Relaxed structures from a DFT study of a Si vacancy near the interface of HfSiO4 on Si(001)

They can include metastable forms and reference structures, such as a clean host or a free molecule. Learned potentials proposed many of the starting structures, and made any amorphous part.

A periodic cell (H4Hf19O88Si122, charge -4), relaxed in r2SCAN:
233
Lattice="10.8885 0 0 0 10.8885 0 -1.2979 0.0441 32.6726" pbc="T T T"
O 3.511 6.812 -0.001
O 9.215 1.445 0.133
O 1.17 3.95 0.079
Si 0.218 5.232 0.507
Si 4.759 5.795 0.466
Si 5.606 10.254 0.497
Si 10.317 0.371 0.717
Si 8.076 2.507 0.667
Si 7.396 8.656 0.675
Si 2.239 2.9 0.792
Si 2.523 7.923 0.769
Si 6.453 1.248 1.797
Si 9.294 4.192 1.764
Si 6.395 6.875 1.82
Si 3.807 4.171 1.935
Si 3.82 9.525 1.88
Si 9.162 9.591 1.91
Si 1.002 1.425 2.082
Si 1.076 6.731 2.103
Si 7.859 5.505 3.101
Si 2.441 0.007 3.235
Si 5.155 2.694 3.161
Si 10.517 8.186 3.234
Si 7.83 0.042 3.304
Si 10.539 2.859 3.315
Si 5.086 8.147 3.307
Si 2.484 5.443 3.414
Si 6.532 4.098 4.513
Si 3.777 1.392 4.594
Si 9.189 1.442 4.638
Si 9.158 6.832 4.59
Si 1.045 9.541 4.583
Si 6.466 9.541 4.641
Si 1.047 4.116 4.711
Si 3.789 6.838 4.741
Si 10.577 0.05 5.919
Si 5.184 5.439 5.949
Si 5.107 0.044 5.963
Si 2.418 2.707 5.98
Si 7.844 2.785 5.965
Si 10.534 5.513 5.964
Si 2.387 8.213 5.991
Si 7.84 8.175 5.972
Si 1.046 1.366 7.342
Si 6.484 1.405 7.309
Si 3.786 4.099 7.3
Si 9.211 4.131 7.341
Si 1.017 6.852 7.327
Si 3.755 9.575 7.349
Si 9.219 9.566 7.288
Si 6.502 6.81 7.353
Si 7.852 0.032 8.64
Si 2.415 5.481 8.626
Si 2.396 0.024 8.715
Si -0.308 2.756 8.679
Si 5.13 2.752 8.66
Si 7.87 5.477 8.715
Si -0.329 8.217 8.665
Si 5.119 8.188 8.682
Si 3.781 1.41 10.031
Si 9.207 1.372 10.021
Si 1.074 4.147 10.029
Si 6.479 4.1 10.047
Si 3.739 6.828 10.04
Si 6.499 9.563 10.041
Si 9.225 6.869 10.053
Si 1.032 9.528 10.069
Si 5.119 0.042 11.392
Si 7.827 2.709 11.381
Si 2.452 2.793 11.377
Si -0.273 5.534 11.395
Si 5.121 5.489 11.391
Si 2.383 8.156 11.443
Si 7.876 8.225 11.423
Si -0.342 10.893 11.394
Si 1.073 1.398 12.643
Si 9.212 4.129 12.634
Si 6.475 6.862 12.75
Si 6.489 1.346 12.806
Si 3.807 4.137 12.805
Si 9.229 9.547 12.848
Si 3.732 9.581 12.752
Si 1.013 6.874 12.904
Si -0.364 2.699 13.915
Si 7.859 5.442 14.022
Si 2.322 0.031 14.085
Si 5.132 8.269 14.119
Si 7.866 0.029 14.215
Si 5.203 2.775 14.171
Si 2.424 5.448 14.201
Si -0.238 8.357 14.338
Si 9.505 1.21 15.389
Si 3.779 1.362 15.395
Si 1.033 3.895 15.359
Si 9.157 6.823 15.412
Si 6.661 4.053 15.532
Si 3.818 6.894 15.515
Si 6.54 9.487 15.662
Si 0.938 10.058 15.948
Si -0.473 5.207 16.535
Si 1.964 2.107 16.68
Si 8.441 2.843 16.702
Si 5.626 5.866 16.653
Si 7.348 7.513 16.84
Si 2.691 8.623 16.768
Si 4.932 10.792 16.818
O 1.261 0.623 16.866
H 0.002 9.516 17.045
O 9.394 4.113 17.225
O 3.895 9.651 17.604
O 0.328 6.073 17.684
O 5.332 0.86 18.119
O 8.136 2.067 18.104
H 5.26 5.532 18.057
O 1.989 2.655 18.233
O 2.194 8.111 18.291
O 7.612 7.524 18.496
Hf 0.594 7.183 19.207
Si 4.764 1.017 19.611
O 3.142 0.659 19.694
O 9.915 8.563 19.746
Hf 3.207 9.41 19.749
O -0.327 0.488 19.775
Hf 8.807 1.767 19.902
Hf 1.443 2.057 20.004
O 9.781 5.896 20.016
O 5.073 2.468 20.244
O -0.173 3.26 20.185
O 1.286 9.301 20.246
O 7.524 0.398 20.309
O 4.284 5.078 20.284
Hf 8.245 7.307 20.322
O 4.124 7.761 20.265
O 1.88 6.28 20.352
Si -0.226 9.869 20.428
O 8.276 3.657 20.485
O 5.208 10.549 20.464
Si 9.673 4.408 20.731
Si 3.437 6.376 20.799
O 2.668 3.186 21.042
Si 4.206 3.632 21.008
O 7.586 8.994 21.264
Si 6.617 10.374 21.421
O 7.043 6.229 21.664
O 1.347 0.952 21.93
O -0.62 9.914 22
O 9.323 1.659 22.127
O 3.145 9.771 22.081
O 9.927 4.748 22.31
O 3.519 6.511 22.394
O 9.27 7.384 22.385
O 4.868 3.885 22.507
O 5.723 9.249 22.602
Si 2.639 0.292 22.733
O 6.892 0.57 22.651
O 3.789 1.374 22.95
Si 7.999 1.668 23.12
Si 9.627 6.048 23.236
Hf 7.31 8.011 23.175
Hf -0.219 0.371 23.293
Hf 6.529 5.059 23.306
Hf 4.073 8.207 23.266
O 7.296 3.1 23.381
O 5.703 6.958 23.864
O 2.032 7.999 24.031
O 8.221 5.886 24.074
O 1.824 10.9 24.128
Hf 4.574 2.69 24.206
O 0.006 6.175 24.212
O 8.865 0.978 24.362
O 7.809 9.12 24.679
Si 1.309 6.819 24.894
O -0.27 9.993 24.943
O 5.668 1.296 25.02
O 3.964 9.179 25.143
O 5.608 4.388 25.19
O 2.408 5.666 25.23
O 3.003 3.122 25.335
Hf 1.73 9.426 25.728
Hf 8.841 10.305 25.797
Si 2.512 4.39 26.221
O 0.933 7.676 26.215
Si 5.891 1.082 26.583
Si 4.503 9.245 26.677
O 7.424 0.668 26.936
O 9.812 1.17 26.965
O 1.057 4.266 26.954
O 5.633 8.146 27.063
O 5.04 10.709 27.066
Hf 5.69 4.41 27.232
O 1.18 10.636 27.205
O 5.59 2.477 27.307
O 8.976 9.165 27.419
O 3.575 4.615 27.452
O 3.13 9.091 27.5
Si 0.189 0.769 27.835
O 7.614 4.694 27.75
O 1.113 2.008 28.412
Si 5.788 7.647 28.626
Hf 8.395 1.081 28.696
O 5.178 6.141 28.663
Hf 0.585 4.095 28.807
O 9.553 3.184 28.905
Si 8.479 8.875 28.922
Si 8.635 4.58 29.006
O 7.376 7.67 28.993
O 3.522 0.846 29.066
O -0.936 5.587 29.077
O -0.601 0.285 29.196
O 7.831 10.248 29.478
Si 2.293 1.689 29.594
O 5.237 3.802 29.551
O 4.899 8.577 29.577
Hf 3.664 5.045 29.74
O 1.608 5.707 29.654
Hf 3.342 9.789 29.726
O 7.146 2.065 29.777
O -1.088 8.494 29.844
O 2.395 3.302 29.904
O 1.623 8.779 29.966
O 7.705 4.534 30.341
Si 6.527 3.385 30.45
Hf 0.191 7.018 30.487
O 1.567 0.662 30.619
Hf 0.17 10.097 30.792
O 3.942 5.392 31.609
O 3.849 10.267 31.587
O -0.975 6.1 31.751
O 6.083 3.179 31.972
H 6.51 8.31 31.966
O -1.078 10.834 32.047
O 0.355 8.452 32.1
H 1.642 2.251 32.359

A periodic cell (H4Hf19O88Si122, charge -4), relaxed in r2SCAN:
233
Lattice="10.8885 0 0 0 10.8885 0 -1.2979 0.0441 32.6726" pbc="T T T"
O 1.227 3.957 0.04
O 9.258 1.448 0.099
Si 4.797 5.808 0.42
Si 5.64 10.249 0.424
Si 0.262 5.228 0.478
Si 8.118 2.508 0.637
Si 7.444 8.669 0.629
Si 10.361 0.377 0.689
Si 2.555 7.936 0.718
Si 2.295 2.909 0.759
Si 9.341 4.191 1.748
Si 6.494 1.246 1.764
Si 6.448 6.885 1.78
Si 3.866 9.53 1.838
Si 3.859 4.183 1.906
Si 9.211 9.59 1.887
Si 1.056 1.434 2.05
Si 1.12 6.744 2.066
Si 5.212 2.713 3.147
Si 7.914 5.524 3.092
Si 2.503 0.027 3.219
Si 10.581 8.196 3.233
Si 7.882 0.05 3.292
Si 10.604 2.866 3.312
Si 5.155 8.176 3.285
Si 2.533 5.461 3.396
Si 6.594 4.111 4.517
Si 3.842 1.413 4.598
Si 9.257 1.443 4.639
Si 9.226 6.841 4.603
Si 1.121 9.552 4.583
Si 1.113 4.128 4.72
Si 3.859 6.855 4.722
Si 6.534 9.556 4.656
Si -0.226 0.062 5.957
Si 5.186 0.066 5.999
Si 2.493 2.741 6.022
Si 7.916 2.799 5.989
Si 5.254 5.458 5.978
Si 10.621 5.528 6.013
Si 2.471 8.232 6.022
Si 7.915 8.204 6.013
Si 6.566 1.422 7.35
Si 9.314 9.583 7.338
Si 1.131 1.385 7.384
Si 3.865 4.129 7.352
Si 9.293 4.132 7.377
Si 6.572 6.832 7.388
Si 1.111 6.875 7.379
Si 3.841 9.591 7.39
Si 7.963 0.062 8.71
Si -0.222 2.772 8.747
Si 5.211 2.768 8.72
Si 2.509 5.525 8.72
Si -0.213 8.259 8.748
Si 2.492 0.05 8.781
Si 7.946 5.489 8.757
Si 5.21 8.213 8.755
Si 3.88 1.423 10.118
Si 9.329 1.384 10.128
Si 1.178 4.138 10.098
Si 6.564 4.117 10.106
Si 9.318 6.883 10.09
Si 6.601 9.593 10.102
Si 3.822 6.898 10.158
Si 1.143 9.579 10.175
Si -0.182 5.542 11.429
Si 5.223 0.042 11.479
Si -0.15 0.102 11.546
Si 7.91 2.726 11.456
Si 2.527 2.781 11.48
Si 5.196 5.488 11.459
Si 7.972 8.232 11.475
Si 2.546 8.306 11.6
Si 9.296 4.156 12.69
Si 6.562 6.858 12.791
Si 1.346 1.365 12.929
Si 6.524 1.411 12.884
Si 3.923 4.089 12.877
Si 1.15 6.873 12.886
Si 9.339 9.596 12.864
Si 3.846 9.78 13.009
Si -0.169 2.787 13.919
Si 7.896 5.417 14.074
Si 5.23 8.271 14.136
Si 2.527 5.46 14.208
Si 7.888 10.885 14.222
Si 5.035 2.564 14.336
Si -0.184 8.268 14.278
Si 3.033 0.533 14.921
Si 9.38 1.465 15.284
Si 1.123 4.015 15.435
Si 9.171 6.85 15.444
Si 6.578 4.019 15.504
Si 3.919 6.866 15.525
Si 1.296 9.65 15.573
Si 6.536 9.519 15.702
Si -0.453 5.274 16.573
Si 4.67 10.698 16.641
Si -0.175 0.181 16.695
Si 8.351 2.989 16.725
Si 5.681 5.848 16.674
Si 2.024 2.225 16.761
Si 7.348 7.548 16.835
Si 2.761 8.389 16.909
O 9.372 4.199 17.238
O 0.74 1.329 17.57
H 9.782 10.385 17.632
O 0.347 6.123 17.727
O 3.871 9.508 17.672
O 5.052 0.887 17.877
O 8.135 2.082 18.057
H 5.315 5.537 18.085
O 2.484 2.828 18.243
O 7.593 7.533 18.485
O 2.346 7.87 18.45
Hf 0.586 7.142 19.319
Si 4.643 0.983 19.428
O 3.04 0.559 19.617
Hf 1.426 2.018 19.749
O 9.89 8.522 19.745
O -0.404 0.442 19.813
Hf 3.216 9.341 19.837
Hf 8.771 1.739 19.871
O 9.761 5.869 19.984
O 5 2.406 20.106
O -0.186 3.237 20.067
O 7.46 0.381 20.218
O 1.239 9.26 20.154
O 4.166 5.049 20.285
Hf 8.218 7.279 20.299
O 5.159 10.514 20.294
O 8.262 3.636 20.444
Si -0.266 9.832 20.436
O 1.75 6.212 20.569
Si 9.673 4.367 20.675
O 3.985 7.72 20.724
Si 4.135 3.545 20.915
O 2.607 3.08 20.959
Si 3.308 6.231 21.003
O 7.56 8.992 21.202
Si 6.556 10.361 21.329
O 6.987 6.218 21.6
O 1.281 0.965 21.852
O 3.082 9.804 22.021
O -0.623 9.853 22.013
O 9.261 1.637 22.068
O 9.922 4.71 22.256
O 9.224 7.348 22.341
O 4.862 3.794 22.397
O 5.675 9.25 22.506
O 6.826 0.569 22.557
O 3.456 6.24 22.599
Si 2.572 0.328 22.66
O 3.75 1.369 22.898
Si 7.932 1.652 23.061
Hf 7.262 8.027 23.114
Hf 4.01 8.125 23.12
Hf -0.256 0.39 23.232
Hf 6.474 5.047 23.224
Si 9.588 6.004 23.184
O 7.25 3.091 23.325
O 5.672 6.972 23.785
O 1.979 7.991 23.923
O 8.176 5.826 24.005
O 1.778 0.039 24.066
Hf 4.551 2.679 24.13
O -0.034 6.15 24.163
O 8.8 0.966 24.302
O 7.771 9.112 24.632
Si 1.272 6.818 24.819
O -0.3 10.015 24.893
O 5.67 1.309 24.954
O 3.93 9.132 25.036
O 5.577 4.395 25.126
O 2.37 5.687 25.218
O 2.987 3.136 25.274
Hf 1.709 9.435 25.638
Hf 8.812 10.303 25.736
O 0.894 7.701 26.125
Si 2.497 4.392 26.172
Si 5.872 1.075 26.516
Si 4.481 9.217 26.566
O 7.401 0.662 26.896
O 9.795 1.168 26.916
O 1.046 4.25 26.918
O 5.612 8.124 26.982
O 5.021 10.685 26.955
O 1.177 10.637 27.136
Hf 5.676 4.398 27.155
O 5.565 2.465 27.254
O 3.566 4.603 27.407
O 3.121 9.081 27.418
O 8.968 9.174 27.37
O 7.603 4.678 27.695
Si 0.18 0.759 27.773
O 1.103 1.996 28.365
Si 5.779 7.634 28.545
Hf 8.385 1.071 28.644
O 5.178 6.123 28.602
Hf 0.579 4.082 28.765
O 9.547 3.179 28.855
Si 8.626 4.574 28.948
O 7.365 7.668 28.92
Si 8.471 8.871 28.869
O 3.516 0.832 29
O -0.943 5.582 29.034
O -0.605 0.272 29.14
O 7.828 10.24 29.441
Si 2.29 1.678 29.536
O 5.23 3.784 29.53
O 4.892 8.56 29.506
O 1.604 5.697 29.617
Hf 3.343 9.774 29.645
O 7.15 2.058 29.741
Hf 3.671 5.032 29.688
O -1.097 8.482 29.796
O 2.396 3.29 29.852
O 1.619 8.775 29.899
O 7.703 4.535 30.289
Si 6.534 3.38 30.412
Hf 0.187 7.008 30.43
O 1.569 0.655 30.572
Hf 0.174 10.092 30.731
O 3.863 10.257 31.521
O 3.959 5.399 31.56
O -0.955 6.097 31.722
O 6.123 3.181 31.947
H 6.59 8.309 31.934
O 0.382 8.448 32.045
O -1.039 10.83 32.022
H 1.699 2.255 32.33
O 2.243 6.86 32.633

A periodic cell (H4Hf19O88Si122, charge -3, net moment 1 μB), relaxed in r2SCAN:
233
Lattice="10.8885 0 0 0 10.8885 0 -1.2979 0.0441 32.6726" pbc="T T T"
O 3.597 6.832 0.02
O 9.285 1.453 0.122
O 1.241 3.958 0.064
Si 4.835 5.796 0.425
Si 5.645 10.251 0.416
Si 0.275 5.233 0.477
Si 8.136 2.512 0.638
Si 7.46 8.674 0.631
Si 10.383 0.372 0.699
Si 2.57 7.941 0.715
Si 2.313 2.907 0.766
Si 6.508 1.249 1.762
Si 9.355 4.195 1.752
Si 6.475 6.888 1.791
Si 3.873 9.543 1.845
Si 3.879 4.179 1.914
Si 9.223 9.594 1.895
Si 1.076 1.434 2.061
Si 1.135 6.749 2.066
Si 7.93 5.523 3.107
Si 2.518 0.029 3.244
Si 5.233 2.713 3.158
Si 10.597 8.2 3.239
Si 7.892 0.054 3.294
Si 10.618 2.869 3.315
Si 5.163 8.177 3.286
Si 2.547 5.463 3.398
Si 6.607 4.112 4.527
Si 3.863 1.42 4.61
Si 9.267 1.448 4.637
Si 9.241 6.847 4.606
Si 1.13 9.553 4.595
Si 1.125 4.133 4.717
Si 3.868 6.857 4.724
Si 6.543 9.558 4.65
Si -0.221 0.067 5.958
Si 5.205 0.064 6.006
Si 2.503 2.749 6.024
Si 7.93 2.8 5.995
Si 5.264 5.463 5.981
Si 10.633 5.53 6.012
Si 2.482 8.23 6.027
Si 7.923 8.208 6.011
Si 9.316 9.589 7.341
Si 1.138 1.391 7.382
Si 6.586 1.423 7.364
Si 3.873 4.138 7.36
Si 9.303 4.139 7.379
Si 6.581 6.838 7.388
Si 1.119 6.876 7.385
Si 3.849 9.595 7.391
Si 7.978 0.064 8.73
Si -0.211 2.776 8.745
Si 5.219 2.771 8.721
Si 2.515 5.529 8.732
Si -0.211 8.261 8.744
Si 2.497 0.054 8.776
Si 7.954 5.494 8.755
Si 5.218 8.22 8.752
Si 3.881 1.427 10.113
Si 9.351 1.396 10.14
Si 1.182 4.138 10.103
Si 6.571 4.124 10.101
Si 9.32 6.888 10.088
Si 6.599 9.598 10.108
Si 3.833 6.908 10.157
Si 1.147 9.584 10.167
Si -0.182 5.545 11.426
Si 5.22 0.055 11.482
Si 7.915 2.732 11.452
Si 2.544 2.785 11.488
Si 5.202 5.494 11.454
Si 7.972 8.235 11.472
Si -0.131 0.094 11.563
Si 2.537 8.31 11.597
Si 9.294 4.164 12.687
Si 6.564 6.86 12.787
Si 6.523 1.429 12.878
Si 3.937 4.099 12.879
Si 1.149 6.872 12.884
Si 9.331 9.598 12.863
Si 1.356 1.385 12.953
Si 3.844 9.78 13.009
Si -0.181 2.798 13.93
Si 7.896 5.425 14.075
Si 5.226 8.266 14.134
Si 2.526 5.459 14.203
Si 7.874 10.893 14.209
Si 5.053 2.586 14.342
Si -0.203 8.256 14.268
Si 2.922 0.451 14.923
Si 9.356 1.467 15.277
Si 1.117 4.025 15.436
Si 6.579 4.037 15.506
Si 3.908 6.865 15.523
Si 9.158 6.855 15.451
Si 1.24 9.621 15.616
Si 6.518 9.536 15.688
Si -0.457 5.283 16.584
Si 4.628 10.684 16.618
Si -0.235 0.173 16.707
Si 1.964 2.197 16.745
Si 8.342 2.994 16.731
Si 5.67 5.858 16.678
Si 7.33 7.565 16.84
Si 2.749 8.371 16.924
O 9.371 4.2 17.236
O 0.679 1.33 17.562
H 9.712 10.387 17.637
O 0.344 6.137 17.728
O 3.858 9.496 17.66
O 5 0.885 17.84
O 8.126 2.081 18.053
H 5.307 5.545 18.088
O 2.477 2.777 18.21
O 7.582 7.543 18.483
O 2.34 7.856 18.459
Hf 0.578 7.134 19.341
Si 4.623 0.976 19.404
O 3.024 0.545 19.609
O 9.882 8.518 19.746
O -0.407 0.433 19.811
Hf 1.415 2.007 19.754
Hf 8.766 1.732 19.872
Hf 3.21 9.332 19.854
O 9.755 5.865 19.979
O 4.99 2.398 20.077
O -0.188 3.234 20.061
O 7.454 0.376 20.208
O 1.23 9.243 20.16
O 4.162 5.044 20.276
Hf 8.208 7.276 20.302
O 5.153 10.511 20.271
O 8.258 3.631 20.438
Si -0.273 9.825 20.441
O 1.747 6.203 20.582
Si 9.668 4.362 20.674
O 3.981 7.711 20.729
O 2.605 3.075 20.937
Si 4.135 3.537 20.901
Si 3.308 6.22 21.01
O 7.553 8.991 21.196
Si 6.547 10.36 21.32
O 6.977 6.218 21.593
O 1.277 0.962 21.84
O 3.077 9.802 22.015
O -0.631 9.851 22.016
O 9.253 1.634 22.06
O 9.918 4.708 22.253
O 9.217 7.344 22.331
O 4.862 3.782 22.381
O 6.817 0.571 22.546
O 5.667 9.251 22.497
O 3.465 6.228 22.604
Si 2.567 0.327 22.652
O 3.745 1.368 22.886
Si 7.925 1.651 23.055
Hf 7.258 8.03 23.113
Hf 4.009 8.119 23.123
Hf -0.262 0.392 23.231
Hf 6.467 5.046 23.219
Si 9.583 6.002 23.18
O 7.244 3.091 23.32
O 5.671 6.976 23.786
O 1.977 7.987 23.917
O 8.169 5.827 23.997
O 1.772 0.039 24.057
Hf 4.546 2.675 24.12
O -0.041 6.154 24.161
O 8.794 0.966 24.295
O 7.766 9.116 24.627
Si 1.269 6.817 24.815
O -0.302 10.018 24.892
O 5.664 1.308 24.95
O 3.923 9.131 25.038
O 5.57 4.395 25.116
O 2.365 5.685 25.214
O 2.987 3.133 25.269
Hf 1.703 9.436 25.632
Hf 8.807 10.306 25.733
O 0.896 7.702 26.122
Si 2.496 4.39 26.167
Si 5.869 1.076 26.513
Si 4.481 9.217 26.566
O 7.399 0.666 26.891
O 9.795 1.167 26.915
O 1.045 4.246 26.914
O 5.609 8.121 26.982
O 5.022 10.684 26.955
Hf 5.675 4.398 27.142
O 1.177 10.633 27.137
O 5.565 2.467 27.252
O 3.564 4.6 27.406
O 3.125 9.083 27.427
O 8.963 9.178 27.368
O 7.6 4.68 27.687
Si 0.179 0.757 27.77
O 1.102 1.993 28.365
Si 5.777 7.629 28.543
Hf 8.383 1.072 28.638
O 5.179 6.116 28.599
O 9.547 3.186 28.849
Hf 0.58 4.079 28.759
Si 8.624 4.578 28.939
O 7.363 7.667 28.919
Si 8.462 8.875 28.864
O 3.514 0.826 29.003
O -0.945 5.589 29.027
O -0.606 0.271 29.14
O 7.823 10.244 29.44
Si 2.29 1.676 29.535
O 5.227 3.777 29.541
O 4.889 8.549 29.51
O 1.601 5.698 29.62
Hf 3.342 9.765 29.628
O 7.158 2.06 29.747
Hf 3.674 5.027 29.683
O -1.106 8.485 29.795
O 2.395 3.289 29.851
O 1.61 8.773 29.885
O 7.704 4.542 30.283
Si 6.54 3.382 30.412
Hf 0.172 7.004 30.4
O 1.566 0.659 30.577
Hf 0.18 10.092 30.723
O 3.863 10.246 31.52
O 3.968 5.393 31.563
O -0.943 6.09 31.719
H 6.602 8.311 31.936
O 6.142 3.186 31.953
O 0.41 8.428 32.034
O -1.022 10.81 32.038
H 1.714 2.252 32.336

A periodic cell (H4Hf19O88Si122, charge -3, net moment 1 μB), relaxed in r2SCAN:
233
Lattice="10.8885 0 0 0 10.8885 0 -1.2979 0.0441 32.6726" pbc="T T T"
O 3.549 6.815 0.047
O 9.226 1.44 0.143
O 1.182 3.946 0.078
Si 0.227 5.229 0.49
Si 4.788 5.782 0.458
Si 5.605 10.251 0.469
Si 10.327 0.36 0.713
Si 8.085 2.506 0.658
Si 7.406 8.657 0.655
Si 2.252 2.895 0.781
Si 2.528 7.925 0.752
Si 6.456 1.248 1.783
Si 9.301 4.192 1.756
Si 6.415 6.879 1.815
Si 3.818 4.163 1.93
Si 3.82 9.533 1.87
Si 9.165 9.586 1.906
Si 1.013 1.422 2.073
Si 1.079 6.734 2.089
Si 7.862 5.5 3.103
Si 2.445 0.003 3.24
Si 5.167 2.693 3.164
Si 10.528 8.186 3.236
Si 7.828 0.04 3.298
Si 10.55 2.858 3.308
Si 5.094 8.154 3.3
Si 2.485 5.44 3.406
Si 6.537 4.097 4.515
Si 3.783 1.391 4.591
Si 9.193 1.442 4.624
Si 9.163 6.83 4.584
Si 1.052 9.539 4.586
Si 6.471 9.542 4.637
Si 1.053 4.113 4.704
Si 3.793 6.839 4.726
Si 10.581 0.049 5.919
Si 5.19 5.439 5.949
Si 5.116 0.037 5.966
Si 2.419 2.713 5.981
Si 7.85 2.784 5.967
Si 10.546 5.505 5.964
Si 2.393 8.212 5.994
Si 7.839 8.178 5.97
Si 1.047 1.368 7.342
Si 6.489 1.404 7.311
Si 3.79 4.102 7.301
Si 9.215 4.129 7.344
Si 1.022 6.852 7.328
Si 9.22 9.568 7.288
Si 6.504 6.812 7.355
Si 3.759 9.574 7.353
Si 7.853 0.03 8.649
Si 2.415 5.479 8.636
Si 2.395 0.024 8.721
Si -0.304 2.758 8.69
Si 5.133 2.754 8.666
Si 7.87 5.475 8.723
Si -0.325 8.219 8.669
Si 5.125 8.191 8.693
Si 3.782 1.411 10.035
Si 9.209 1.372 10.028
Si 1.076 4.147 10.039
Si 3.742 6.828 10.045
Si 6.481 4.1 10.054
Si 9.227 6.872 10.057
Si 1.033 9.529 10.075
Si 6.503 9.565 10.05
Si 5.12 0.044 11.399
Si 7.828 2.708 11.391
Si 2.454 2.792 11.39
Si -0.271 5.537 11.404
Si 5.123 5.487 11.402
Si 7.879 8.227 11.434
Si -0.34 10.892 11.404
Si 2.384 8.156 11.451
Si 9.212 4.132 12.64
Si 1.071 1.398 12.654
Si 6.488 1.348 12.816
Si 3.807 4.138 12.817
Si 6.476 6.863 12.758
Si 3.734 9.581 12.756
Si 1.013 6.876 12.912
Si 9.229 9.55 12.86
Si -0.367 2.702 13.924
Si 7.857 5.443 14.031
Si 2.325 0.028 14.091
Si 5.132 8.27 14.126
Si 7.864 0.032 14.225
Si 5.201 2.776 14.182
Si 2.421 5.449 14.211
Si -0.238 8.357 14.346
Si 9.492 1.225 15.397
Si 3.777 1.36 15.401
Si 1.028 3.898 15.367
Si 9.155 6.825 15.419
Si 6.654 4.061 15.541
Si 3.815 6.897 15.521
Si 6.538 9.488 15.668
Si 0.949 10.043 15.955
Si -0.474 5.213 16.547
Si 1.957 2.104 16.681
Si 8.431 2.855 16.714
Si 5.62 5.871 16.662
O 1.251 0.62 16.85
Si 7.346 7.516 16.847
Si 2.694 8.619 16.785
Si 4.93 10.791 16.826
H -0.007 9.517 17.036
O 9.387 4.122 17.231
O 3.895 9.649 17.605
O 0.33 6.082 17.686
O 5.33 0.86 18.12
O 8.124 2.072 18.107
H 5.253 5.536 18.064
O 1.978 2.65 18.23
O 2.196 8.109 18.302
O 7.609 7.528 18.496
Hf 0.591 7.184 19.22
Si 4.76 1.018 19.613
O 3.139 0.66 19.693
O 9.909 8.565 19.745
O -0.333 0.49 19.775
Hf 3.204 9.412 19.77
Hf 8.801 1.769 19.907
Hf 1.437 2.059 20.009
O 9.78 5.898 20.016
O 5.071 2.47 20.24
O -0.178 3.261 20.186
O 1.278 9.3 20.247
O 7.517 0.4 20.311
O 4.282 5.08 20.28
Hf 8.242 7.309 20.326
O 4.123 7.762 20.276
O 1.877 6.281 20.36
Si -0.234 9.872 20.429
O 8.272 3.66 20.486
O 5.203 10.548 20.465
Si 9.67 4.41 20.733
Si 3.436 6.375 20.804
O 2.665 3.188 21.039
Si 4.204 3.634 21.003
O 7.581 8.995 21.265
Si 6.612 10.374 21.423
O 7.038 6.231 21.662
O 1.343 0.953 21.926
O -0.627 9.918 22.001
O 9.317 1.662 22.127
O 3.139 9.769 22.077
O 9.924 4.749 22.312
O 3.519 6.506 22.4
O 9.267 7.385 22.384
O 4.866 3.886 22.502
O 5.717 9.248 22.603
Si 2.635 0.292 22.729
O 6.887 0.569 22.654
O 3.788 1.371 22.942
Si 7.993 1.668 23.121
Si 9.624 6.049 23.237
Hf 7.306 8.01 23.175
Hf -0.224 0.376 23.29
Hf 6.527 5.061 23.3
Hf 4.072 8.202 23.267
O 7.286 3.099 23.383
O 5.699 6.958 23.866
O 2.027 8 24.029
O 8.216 5.888 24.072
O 1.821 10.901 24.124
Hf 4.574 2.687 24.195
O 0.002 6.176 24.216
O 8.861 0.98 24.361
O 7.803 9.119 24.68
Si 1.307 6.819 24.894
O -0.271 9.996 24.944
O 5.662 1.296 25.02
O 3.955 9.179 25.147
O 5.605 4.389 25.186
O 2.409 5.669 25.231
O 3.006 3.122 25.33
Hf 1.721 9.429 25.718
Hf 8.835 10.306 25.789
Si 2.513 4.388 26.214
O 0.935 7.678 26.217
Si 5.887 1.084 26.581
Si 4.503 9.246 26.675
O 7.421 0.667 26.933
O 1.056 4.262 26.948
O 9.81 1.173 26.964
O 5.632 8.147 27.062
O 5.037 10.71 27.069
Hf 5.69 4.41 27.215
O 1.182 10.632 27.21
O 5.595 2.478 27.311
O 8.971 9.171 27.416
O 3.572 4.609 27.453
O 3.137 9.09 27.513
O 7.612 4.699 27.742
Si 0.187 0.767 27.829
O 1.109 2.007 28.411
Si 5.785 7.643 28.621
Hf 8.39 1.082 28.687
O 5.177 6.135 28.656
Hf 0.584 4.092 28.796
O 9.553 3.194 28.899
Si 8.467 8.88 28.914
Si 8.631 4.586 28.995
O 7.372 7.67 28.992
O 3.515 0.841 29.066
O -0.939 5.597 29.067
O -0.605 0.284 29.193
O 7.824 10.252 29.477
Si 2.289 1.689 29.592
O 5.233 3.797 29.558
O 4.895 8.564 29.583
Hf 3.667 5.04 29.724
O 1.603 5.71 29.651
Hf 3.337 9.775 29.69
O 7.154 2.067 29.783
O -1.099 8.496 29.837
O 2.392 3.302 29.901
O 1.608 8.777 29.945
O 7.705 4.542 30.334
Si 6.531 3.389 30.445
Hf 0.171 7.013 30.445
O 1.558 0.669 30.625
Hf 0.174 10.099 30.775
O 3.949 5.389 31.602
O 3.839 10.257 31.571
O -0.967 6.094 31.738
O 6.095 3.184 31.973
H 6.526 8.303 31.953
O 0.374 8.431 32.077
O -1.071 10.808 32.053
H 1.659 2.242 32.355
